Computed values

## ML α-In$_{2}$Se$_{3}$, in a form with sixfold metals and the middle anion off-centre, on its own relaxed lattice
r2SCAN+rVV10 results
remark: not checked against measurements
ΔE relative to the polar phase: -14.39 meV per 5-atom cell

## Pt (Fm-3m), S migration by the interstitial mechanism
RPBE + harmonic transition-state theory on rescaled r2SCAN geometries and vibrations results
remark: not checked against measurements; run without spin, though r2SCAN would give the crystal moments; the small cell strains the interstitial, raising its energy; the small cell strains the saddle, raising its energy; most of the impurity would be trapped at vacancies, so a measured diffusivity would be lower
log₁₀ D (D in m²/s) at 100 °C: -17.7
log₁₀ D (D in m²/s) at 400 °C: -12.7
log₁₀ D (D in m²/s) at 800 °C: -10.4
diffusion E$_{a}$ (local Arrhenius slope, 400 °C): 0.83 eV
log10 D$_{0}$ (D$_{0}$ in m²/s, T = 400 °C): -6.5

## amorphous In-Zn-O with In:Zn = 1:5, Zn atom (bonded to 4 O; 3.38 Å from the defect) at interstitial H (charge -1; as H on metal; nearest metals Zn at 1.6 Å, In at 1.9 Å, Zn at 2.2 Å, Zn at 3.1 Å and In at 3.2 Å)
HSE06 on r2SCAN geometries results
remark: such values missed their lab check; a learned potential made the glass; usually not the lowest form at this charge; includes a lasting rearrangement of the glass
⁶⁷Zn C_Q: 26.8 MHz

## Al(CH$_{3}$)F(ads) → Al(CH$_{3}$)(ads) + F(ads) over Al(CH$_{3}$)-precovered (6.9 per nm²) Al/Rh-terminated RhAl(110), supercell area of 1.01 nm²
RPBE//rev-vdW-DF2 results
remark: the layer rearranges into a higher form than its reference, and a lower one may exist; an adsorbed state may be short-lived; the saddle has no imaginary mode on a rigid slab; the surface itself rearranges
activation energy from the adsorbed reactant: 1.31 eV

## the reaction AlHF2* → AlF2* + H* on Al-terminated NiAl(100)
rev-vdW-DF2 results
remark: this method puts whole depositions too far uphill
reaction energy with each species adsorbed separately: 0.03 eV

## a-In–Ga–Zn–O with cation ratio In:Ga:Zn = 1:4:1, Zn atom (bonded to 4 O at 1.94 to 2.03 Å), quenched sample no. 6, free of defects
HSE06 on r2SCAN geometries results
remark: such values missed their lab check; a learned potential made the glass
⁶⁷Zn C_Q: -19.1 MHz

## hydroxylated (101) surface of α-cristobalite SiO$_{2}$, 4.9 OH nm⁻², all single silanols, reaction O-Mn(EtCp)* + HCOOH → O-Mn(O2CH)* + EtCpH (co-reactant's ligand exchange; following O-H* + Mn(EtCp)2 → O-Mn(EtCp)* + EtCpH; the grafted Mn is bonded to one O and one OH of the surface), 1.63 nm² supercell
transition-state theory on HSE06-D3(BJ)//r2SCAN+rVV10 results
remark: r2SCAN+rVV10 missed its lab check on barriers; the products lie above the transition state
log10 of the rate coefficient in s⁻¹ for crossing the barrier out of the adsorbed state at 100 °C: 7.6
log10 of the rate coefficient in s⁻¹ for crossing the barrier out of the adsorbed state at 200 °C: 8.8
log10 of the rate coefficient in s⁻¹ for crossing the barrier out of the adsorbed state at 300 °C: 9.5
log10 of the rate coefficient in s⁻¹ for crossing the barrier out of the adsorbed state at 400 °C: 10.1

## rutile TiO$_{2}$ codoped with 1 In_Ti and 1 P_Ti per 16 f.u., lowest-energy arrangement identified, zero stress, space group Cm (No. 8), axes of the ideal rutile cell with a ≤ b
PBEsol on r2SCAN+rVV10 geometries results
remark: not checked against measurements
mean Born effective charge Z*$_{aa}$ of In: 3.80 e
average Born effective charge of In along the b axis: 3.80 e
mean indium Born dynamical charge along c: 3.92 e
mean Born effective charge Z*$_{aa}$ of O: -2.87 e
average Born effective charge of O along the b axis: -2.87 e
mean oxygen Born dynamical charge along c: -3.53 e

## amorphous Ga-Zn-O with Ga:Zn = 5:1, Zn atom (bonded to 4 O; 3.81 Å from the defect) at an O vacancy with one H 2.2 Å away (charge -1; as H on metal; the missing O was bonded to 2 Ga and 1 Zn; the metals nearest to the vacant site are Ga at 1.6 Å, Ga at 1.7 Å, Zn at 2.4 Å, Ga at 3.0 Å and Ga at 3.1 Å)
r2SCAN meta-GGA results
remark: not checked against measurements; a learned potential made the glass; metals trap two of the electrons; without the cell's charged background, about 0.2 eV higher per unit of positive charge; with the core hole its sign may differ
initial-state Zn 1s core-level shift (CLS) from the mean Zn binding energy in the defect-free film: 0.42 eV
defect-induced initial-state shift in the Zn 1s binding energy of the same atom: -0.02 eV

## Al1 N1, sulfur substituting for nitrogen next to sulfur substituting for nitrogen (SN–SN), charge 0, atom: Al with 2 N at 1.86 to 1.87 Å, 2 S at 2.22 to 2.42 Å and 2 Al at 2.45 to 2.63 Å, 2.2 Å from the defect
r2SCAN ΔSCF results
remark: such values missed their lab check, which had only other elements
change in aluminum 2p binding energy from its perfect-crystal value: -1.35 eV
initial-state contribution to the Al 2p core-level shift relative to the perfect crystal: -0.82 eV
final-state term of the Al 2p CLS (referenced to the defect-free bulk): -0.53 eV

## amorphous In-Zn-O with In:Zn = 1:3, O atom (bonded to 4 Zn at 1.95 to 2.02 Å), quenched sample no. 5, free of defects
HSE06 on r2SCAN geometries results
remark: such values missed their lab check; a learned potential made the glass
¹⁷O quadrupolar coupling constant C_Q: -2.37 MHz

## rearranged form of bare β-Si3N4(0001), one impact of a neutral 25 eV H atom, incident along the normal, aimed at a point 0.1 Å from the highest Si atom, on a line that passes 0.10 Å from Si 0.6 Å below the top and 1.66 Å from N at the top, slab at 0 K
r2SCAN molecular dynamics results
remark: not checked against measurements; the pseudopotentials make the closest collision's repulsion too low; one trajectory, not a mean
kinetic energy retained by the reflected hydrogen: 22.17 eV
fraction of incident energy retained by the reflected H: 88.7 %
final polar angle of the scattered H atom relative to the surface normal: 23 deg
lab-frame scattering angle of reflected H w.r.t. its incident direction: 157 deg

## W(110) with an ordered (2×1) O adlayer in triply coordinated sites at θ = 1/2, reaction WF6 → WF5* + F* (dissociative adsorption), 1.13 nm² supercell
rev-vdW-DF2//r2SCAN+rVV10 results
remark: not checked against measurements; a structure isn't fully relaxed
E(product) − E(separated reactants): -0.61 eV

## reaction Ir(C2H4)2(acac)* → Ir(C2H4)(acac)* + C2H4* on Ir(211) precovered with 5.5 H per nm², 1.82 nm² cell, acac: acetylacetonate
rev-vdW-DF2 results
remark: DFT didn't follow the whole path
Ir–C distance in the transition state, breaking bond: 2.11 Å
imaginary frequency of the transition state (magnitude, rigid slab): 227 cm⁻¹
net adsorbate charge at the transition state from Bader analysis: 0.02 e
zero-point energy correction to the forward activation energy: -0.05 eV

## Ti(CH3CH(CH3)O)4 adsorbed on Si-terminated C54-TiSi2(111)
RPBE//rev-vdW-DF2 results
remark: the same calculation in rev-vdW-DF2 missed its lab check
surface binding energy of the adsorbate, E$_{b}$ (negative if bound): 0.31 eV

## the aqueous cleavage of the Si-N bond of Si(NH2)2(OH)-NHSiH3 (a cluster model of silicon nitride) by H3PO4, 4 further explicit waters, etchant at 1 mol/L, associative path
ωB97M-V/C-PCM//B3LYP-D4 results
remark: this method missed its lab check; the change with temperature is unreliable; probably overstates the barrier, as another protonated group would leave first; ωB97M-V's Si-N barriers are far below those from measured etch rates
log10 of the Eyring rate constant per bond (s⁻¹) at 80 °C and 1 M etchant: 7.3
log10 of the Eyring rate constant per bond (s⁻¹) at 160 °C and 1 M etchant: 8.0